| Compound | Space group | System | Method | Remark | Result |
|---|---|---|---|---|---|
| NbB2 (niobium diboride) | P6/mmm, hexagonal | cobalt diffusion via vacancies, occupying the Nb lattice site, associated with a missing Nb atom | r²SCAN | - | Bader charge on Co at the saddle point 0.11 e; local magnetic moment on Co in the transition state 0.0 Bohr magnetons; saddle-point relaxation volume -1.2 Å³; minimum Co-B distance at the transition state 2.03 Å; minimum Co-Nb distance at the transition state 2.59 Å |
| an interstitial H2 molecule in amorphous In-Ga-Zn oxide (In:Ga:Zn = 5:1:3) | - | Fermi level at the conduction band minimum, against H2 gas | HISS | a learned potential made the glass; not checked against measurements | standard deviation σ of the defect formation energy over sites neighbouring voids for intact H2 in the 0 charge state 0.16 eV |
| gas-phase dissociative electron attachment e⁻ + Ta(O)Me → TaO + CH3⁻ | - | - | PBE0-D3(BJ)//ωB97X-D3(BJ) | not checked against measurements | thermochemical threshold E_th(0 K) 2.83 eV |
| amorphous In-Ga-Zn oxide (In:Ga:Zn = 1:1:4) | - | In atom (bonded to 5 O; 2.58 Å from the defect) at interstitial H (charge -1; as a hydroxyl; nearest metals Ga at 2.5 Å, In at 2.5 Å, In at 2.6 Å, In at 2.7 Å and Zn at 2.8 Å) | HSE06 on r2SCAN geometries | such values missed their lab check, which had only other elements; a learned potential made the glass; it may ionize in a larger cell; metals trap two of the electrons, and in HSE06 such forms are almost never as stable as charge +1; includes a lasting rearrangement of the glass | C_Q(¹¹⁵In) 168 MHz |
| CF3 adsorbate on a clean TiSi2(001) substrate (C54 phase) | - | intact molecule, surface coverage 0.64 nm^-2 | optB88-vdW | not checked against measurements; the thin slab distorts; the surface is metastable, as it has a lower form | ΔE_ads (negative means binding) -2.77 eV |
| Si dangling bond (backed by three N) near the interface of SiO2 on Si3N4 (model 2) | - | in the amorphous Si3N4, 2.4 Å away from interface 2 | r²SCAN | one site in one model; shallow levels aren't counted | lowest-formation-energy charge state with the Fermi level at the valence band edge of amorphous Si3N4 1 e; stable charge state with the Fermi level at the conduction band minimum of a-Si3N4 -1 e |
| a-Al2SiO5 | - | reaction Si-O + H2O → Si-OH + H-O of one molecule with one Si-O bond, one scissile bond (1.57 Å, chosen for a low TS), attacked Si center bound to 4 O, leaving-group O to 1 Si and 1 Al at 147° to the scissile bond | rev-vdW-DF2 on r2SCAN+rVV10 geometries | barely checked against measurements; a learned potential made the glass; other bonds change too; probably about 0.2 eV too low, to judge by coupled cluster on molecules; the search is unsure in glasses with a metal; includes the molecule's move from another atom, where it may react more easily; the attacked bond doesn't fully break | barrier to reaction from the molecule's energetically most favourable state beside the bond 0.62 eV |
| iridium cluster (n = 6) on a bare TiN(100) substrate | - | no chemical reaction with the support | PBEsol | the same calculation in r2SCAN+rVV10 missed its lab check; a larger cell may hold a lower, longer shape | energy of the heaped or upright form less the flat-lying form -0.86 eV |
| the gas-phase dissociation TaF3(OH)⁻ → TaF3⁻ + OH | - | - | ωB97M-V//ωB97X-D3(BJ) | not checked against measurements | dissociation energy D_0 5.52 eV |
| non-crystalline In–Ga–Zn oxide with [In]:[Ga]:[Zn] = 2:1:1 | - | In atom (bonded to 5 O and 1 H; to 6 O without the defect; 2.19 Å from the defect) at an O vacancy holding one H (charge +1; as H on metal; the missing O was bonded to 4 In; nearest metals In at 2.0 Å, In at 2.3 Å, In at 2.5 Å, In at 2.7 Å and In at 3.6 Å) | r²SCAN | not checked against measurements; a learned potential made the glass; without the cell's charged background, about 0.2 eV higher per unit of positive charge; with the core hole its sign may differ | initial-state In 1s binding energy relative to the average for indium in the defect-free film 0.58 eV; initial-state In 1s core-level binding energy shift relative to the same atom in the defect-free structure 0.41 eV |
| thermally driven ALD of ruthenium on the (0001) face of Ru by successive exposures to Cp2Ru, O2 and CH3OH | - | doses: 10 Pa for 2 s then 100 Pa for 10 s then 100 Pa for 10 s, with 5 s purges | a mean-field microkinetic model on rev-vdW-DF2 (worse than guessing on published processes) | this model missed its lab check; the model has no sink for the precursor's carbon, so any that stays limits growth; rests on which adsorbates are assumed to crowd each other; the precursor may go on decomposing, so the real window may end far lower; the film may be impure | lower limit of the ALD temperature window (scanned from 50 to 400 °C) 225 °C |
| 2H-molybdenum(IV) selenide | P63/mmc, hexagonal | hydrogen-for-selenium substitution | r2SCAN+rVV10 with HSE06 band edges | this method missed its lab check | most positive thermodynamically stable charge state 1 e; lowest charge state that is stable -1 e |
| non-crystalline In–Ga–Zn oxide with [In]:[Ga]:[Zn] = 4:2:3 | - | O atom (bonded to 3 In and 1 Zn; 3.35 Å from the defect) at an O vacancy holding two H (charge +2; as one H on metal and a hydroxyl; the missing O was bonded to 3 In; nearest metals In at 2.1 Å, In at 2.5 Å, Zn at 2.8 Å, In at 2.9 Å and Zn at 3.4 Å) | r²SCAN | not checked against measurements; a learned potential made the glass; without the cell's charged background, about 0.2 eV higher per unit of positive charge; with the core hole its sign may differ | initial-state O 1s binding energy relative to the average for oxygen in the defect-free film -0.11 eV; initial-state O 1s core-level binding energy shift relative to the same atom in the defect-free structure 0.25 eV |
| a Si dangling bond (backed by two O and one Si) near the interface of SiO2 on Si(001) (model 2) | - | 0.9 Å into the amorphous SiO2 from interface 1, total charge 0, reaction: Si-H + HCl → Si-Cl + H2 | HISS + transition-state theory with a kT/h prefactor | one path at one site in one model; not checked against measurements | log10(k_f/s⁻¹) with zero-point energy correction at 125 °C -7.7; log10(k_f/s⁻¹) with zero-point energy correction at 400 °C 1.0; log10 of the reverse-reaction rate per second with zero-point vibrational energy correction, 125 °C -6.3; log10 of the reverse-reaction rate per second with zero-point vibrational energy correction, 400 °C 1.8 |
| TMS-functionalized α-cristobalite SiO2(101) with 2.4 O-TMS and 2.4 OH per nm² | - | surface O atom (bonded to H and Si, and to B of the adsorbate; 3.2 Å below the adsorbate-free surface's top heavy atom) beside intact adsorbed BF3, adsorption density 0.61 nm⁻² | r2SCAN+rVV10 | one of several forms of this termination | length of the O–H bond 0.97 Å; length of the O–Si bond 1.69 Å; O–B bond length to the adsorbate 1.70 Å |
| 4H-carborundum | - | gallium-for-carbon substitution, 2b site, CN = 4 (Si), d_avg = 1.88 Å | r²SCAN | - | nearest-neighbour Ga–Si distance, charge state +3 2.23 Å; off-center displacement of Ga (charge state +3) 0.06 Å; nearest-neighbour Ga–Si distance, charge state 0 2.15 Å; off-center displacement of Ga (charge state 0) 0.04 Å; nearest-neighbour Ga–Si distance, charge state -1 2.13 Å; off-center displacement of Ga (charge state -1) 0.00 Å |
| InP (indium monophosphide) | F-43m, cubic | shear plane (111), shear direction [11-2], isotropic tension held at 2 GPa, remaining stresses relaxed, with the hydrostatically expanded crystal as the stress and strain reference | r²SCAN | - | separation of the indium–phosphorus neighbours most extended by the load when sheared to 38.5% strain 2.671 Å; separation of the indium–phosphorus neighbours most extended by the load when sheared to 42% strain 2.681 Å; separation of the indium–phosphorus neighbours most extended by the load when sheared to 45.5% strain 2.693 Å; separation of the indium–phosphorus neighbours most extended by the load when sheared to 49% strain 2.702 Å |
| amorphous InGaZnO4 of low density (5.53 g/cm³) | - | O atom (neighbours Ga at 1.88 Å (which has 4 O), Zn at 1.89 Å (3 O), Zn at 2.07 Å (5 O); 2.48 Å from the defect) with the most spin in its sphere at interstitial H (charge 0; as H on metal; nearest metals Zn at 1.7 Å, Zn at 1.8 Å, Ga at 3.1 Å, Zn at 3.4 Å and Ga at 3.6 Å) | r²SCAN | a learned potential made the glass; the structure isn't a minimum in HSE06; this form is never the stable one in HSE06 | s contribution to the local spin moment in the PAW sphere 0.005 electrons; p-projected spin density integrated over the atomic PAW sphere 0.235 electrons |
| clean (0001)-oriented α-Al2O3 surface | - | F atom (in C2F3O2; bonded to C, and to Al of the surface) of reacted CF3COOH (split into C2F3O2 (on Al) and H (on O)), adsorption density 0.73 nm⁻² | r2SCAN ΔSCF on r2SCAN+rVV10 geometries | its lab check passed, but had no case like this; other products may be lower | F 1s XPS binding energy referred to the vacuum level of the surface before adsorption and calibrated to a single measured peak 693.67 eV |
| amorphous Ga2O3 | - | Ga atom (bonded to 5 O; 3.75 Å from the defect) at an O vacancy (charge 0; the missing O was bonded to 3 Ga; nearest metals Ga at 1.3 Å, Ga at 1.7 Å, Ga at 3.0 Å, Ga at 3.2 Å and Ga at 3.3 Å) | r²SCAN | such values missed their lab check; a learned potential made the glass; includes a lasting rearrangement of the glass | C_Q(⁷¹Ga) -17.3 MHz; η (EFG) 0.57 |
| a-HfO2 slab with 6.7 surface OH per nm² | - | reaction Hf(NMe2)4 → HfC8H24N4(H)* (in which the surface's O-H bond parts, with what it took from the surface in brackets; Hf(NMe2)4 = tetrakis(dimethylamido)hafnium) at a full inhibitor layer of (dimethylamino)trimethylsilane (bound by SiMe3(NMe2) + H* → SiC3H9* + C2H7N; 2.5 per nm²), 1.19 nm² periodic slab model | optB88-vdW//r2SCAN+rVV10 | not checked against measurements; a product has no bond to the surface, and might desorb; one patch of a glass that a learned potential made | reaction energy from the separated reactants to the adsorbed products -1.09 eV |
| isolated neutral Cl–Kr diatomic system | - | lowest electronic state found, interaction energy divided by the bare nuclear Coulomb repulsion | scalar-relativistic r2SCAN | not checked against measurements | screening function at r = 0.5 Å 0.0682; screening function at r = 0.6 Å 0.0461; screening function at r = 0.7 Å 0.0333; screening function at r = 0.8 Å 0.0250; screening function at r = 0.9 Å 0.0189; screening function at r = 1 Å 0.0142 |
| Ge (germanium) | Fd-3m, cubic | ordered alloy with Si on 1 of 8 Ge sites, neutral Ge7Si supercell, space group P-43m, uniaxial tension along [111], all other stress components relaxed | PBEsol | - | true stress at 15% elongation 14.1 GPa; true stress at 17.5% elongation 14.4 GPa; true stress at 20% elongation 14.2 GPa; true stress at 22.5% elongation 13.9 GPa |
| bare (111)-oriented aluminum surface | - | C atom (bonded to 3 H and C; one of 2 alike) of intact adsorbed acetylacetone (enol), adsorption density 0.91 nm⁻² | RPBE ΔSCF on r2SCAN+rVV10 geometries | its lab check passed, but had no case like this; the hole is probably overscreened in this small cell | C 1s binding energy (referenced to the Fermi level, calibrated to one measured line) 285.26 eV |